Computed values

When the O–vacancy complex in gold (#225) (equilibrium vacancies, 1 bar H2O + 1 bar H2, compound formation excluded) is calculated with RPBE on rescaled r2SCAN geometries (remark: not checked against measurements), the log₁₀ solubility of O (O/host atomic ratio) at 100 °C is -49.3, the log₁₀ solubility of O (O/host atomic ratio) at 400 °C is -27.7 and the log₁₀ solubility of O (O/host atomic ratio) at 800 °C is -17.5. We ran r²SCAN on the O–vacancy complex in zirconium (#194) (exposed to O2 gas at 1 bar, equilibrium vacancy population, compound formation suppressed) (remark: not checked against measurements; a site further from the vacancy may bind it more; beyond the dilute limit, so only a formal value) and found that its log₁₀ solubility of O (O/host atomic ratio) at 100 °C is 46.4, its log₁₀ solubility of O (O/host atomic ratio) at 400 °C is 24.1 and its log₁₀ solubility of O (O/host atomic ratio) at 800 °C is 13.8. When an oxygen interstitial defect (O_{i}) in palladium silicide (#189) (p(O2) = 1 bar, compound formation neglected) is calculated with r²SCAN (remark: not checked against measurements; beyond the dilute limit, so only a formal value), the log₁₀ solubility of O (O/host atomic ratio) at 100 °C is 3.6, the log₁₀ solubility of O (O/host atomic ratio) at 400 °C is 0.2 and the log₁₀ solubility of O (O/host atomic ratio) at 800 °C is -1.3. We ran RPBE on rescaled r2SCAN geometries on an oxygen interstitial defect (O_{i}) in cobalt aluminide (#221) (H2O and H2 partial pressures of 1 bar each, compound formation neglected) (remark: not checked against measurements; run without spin, though r2SCAN would give the crystal moments) and found that its log₁₀ solubility of O (O/host atomic ratio) at 100 °C is -36.3, its log₁₀ solubility of O (O/host atomic ratio) at 400 °C is -20.7 and its log₁₀ solubility of O (O/host atomic ratio) at 800 °C is -13.4. When the O–vacancy complex in copper (#225) (equilibrium vacancies, 1 bar H2O + 1 bar H2, compound formation excluded) is calculated with r²SCAN (remark: not checked against measurements), the log₁₀ solubility of O (O/host atomic ratio) at 100 °C is -36.1, the log₁₀ solubility of O (O/host atomic ratio) at 400 °C is -20.4 and the log₁₀ solubility of O (O/host atomic ratio) at 800 °C is -12.9. We ran RPBE on rescaled r2SCAN geometries on the O–vacancy complex in hafnium (#194) (equilibrium vacancies, 1 bar H2O + 1 bar H2, compound formation excluded) (remark: not checked against measurements; a site further from the vacancy may bind it more; beyond the dilute limit, so only a formal value) and found that its log₁₀ solubility of O (O/host atomic ratio) at 100 °C is 7.9, its log₁₀ solubility of O (O/host atomic ratio) at 400 °C is 3.9 and its log₁₀ solubility of O (O/host atomic ratio) at 800 °C is 2.1. When interstitial O in Ta2N (P-31m) (under 1 bar of O2, if no compound forms) is calculated with r²SCAN (remark: not checked against measurements; beyond the dilute limit, so only a formal value), the log₁₀ solubility of O (O/host atomic ratio) at 100 °C is 18.6, the log₁₀ solubility of O (O/host atomic ratio) at 400 °C is 8.1 and the log₁₀ solubility of O (O/host atomic ratio) at 800 °C is 3.2. When the O–vacancy complex in aluminum (#225) (exposed to O2 gas at 1 bar, equilibrium vacancy population, compound formation suppressed) is calculated with PBEsol on rescaled r2SCAN geometries (remark: not checked against measurements; beyond the dilute limit, so only a formal value), the log₁₀ solubility of O (O/host atomic ratio) at 100 °C is 33.6, the log₁₀ solubility of O (O/host atomic ratio) at 400 °C is 17.0 and the log₁₀ solubility of O (O/host atomic ratio) at 800 °C is 9.3. When O trapped at a vacancy in Ti (P63/mmc) (vacancies in equilibrium, under 1 bar of O2, if no compound forms) is calculated with r²SCAN (remark: not checked against measurements; a site further from the vacancy may bind it more; beyond the dilute limit, so only a formal value), the log₁₀ solubility of O (O/host atomic ratio) at 100 °C is 45.8, the log₁₀ solubility of O (O/host atomic ratio) at 400 °C is 23.6 and the log₁₀ solubility of O (O/host atomic ratio) at 800 °C is 13.4. When an oxygen interstitial defect (O_{i}) in tantalum carbide (#225) (H2O and H2 partial pressures of 1 bar each, compound formation neglected) is calculated with r2SCAN+rVV10 on rescaled r2SCAN geometries (remark: not checked against measurements), the log₁₀ solubility of O (O/host atomic ratio) at 100 °C is -59.1, the log₁₀ solubility of O (O/host atomic ratio) at 400 °C is -33.6 and the log₁₀ solubility of O (O/host atomic ratio) at 800 °C is -21.6. We ran RPBE on the O–vacancy complex in cobalt (#225) (ferromagnetic, equilibrium vacancy concentration, p(O2) = 1 bar, assuming no compound formation) (remark: not checked against measurements) and found that its log₁₀ solubility of O (O/host atomic ratio) at 100 °C is -15.7, its log₁₀ solubility of O (O/host atomic ratio) at 400 °C is -10.4 and its log₁₀ solubility of O (O/host atomic ratio) at 800 °C is -7.8. When interstitial O in CoSi (P213) (under 1 bar of O2, if no compound forms) is calculated with r2SCAN+rVV10 on rescaled r2SCAN geometries (remark: not checked against measurements), the log₁₀ solubility of O (O/host atomic ratio) at 100 °C is -21.0, the log₁₀ solubility of O (O/host atomic ratio) at 400 °C is -13.8 and the log₁₀ solubility of O (O/host atomic ratio) at 800 °C is -10.4.